{"formula": "Na2InAlSn4", "sg": "P21", "xc": "r2SCAN+rVV10", "bulk modulus [GPa]": 41}
{"formula": "LiBa4Ge2ON5", "sg": "P1", "xc": "r2SCAN", "bulk modulus [GPa]": 69}
{"formula": "scheelite-type thallium perrhenate", "xc": "r2SCAN+rVV10", "bulk modulus [GPa]": 31, "lab value": "TlReO4 (phase not stated): bulk modulus = 26 GPa"}
{"formula": "Li3La3Bi4", "sg": "I-43d", "xc": "r2SCAN", "bulk modulus [GPa]": 44}
{"formula": "NiPtCr2O6", "sg": "R3", "xc": "r2SCAN+U", "bulk modulus [GPa]": 224}
{"formula": "La3Ga2Al3O12", "sg": "I4_1/acd", "xc": "r2SCAN", "bulk modulus [GPa]": 168}
{"formula": "Ag2Ni4MnFePd2(PO4)6", "sg": "C2", "xc": "r2SCAN+U", "bulk modulus [GPa]": 135}
{"formula": "La2ZrTiO4N2", "sg": "Pc", "xc": "r2SCAN", "bulk modulus [GPa]": 170}
{"formula": "Ge2SbAsSe2", "sg": "P3m1", "xc": "r2SCAN+rVV10", "bulk modulus [GPa]": 36}
{"formula": "rutile hafnium oxide", "xc": "r2SCAN", "bulk modulus [GPa]": 227, "lab value": "HfO2 (PbCl2 type, Pnma): bulk modulus = 340 GPa"}
{"formula": "ordered Zn2Ga0.5Al0.5", "sg": "P-3m1", "xc": "r2SCAN", "bulk modulus [GPa]": 85}
{"formula": "AgBS2", "sg": "I-42d", "xc": "r2SCAN+rVV10", "bulk modulus [GPa]": 102}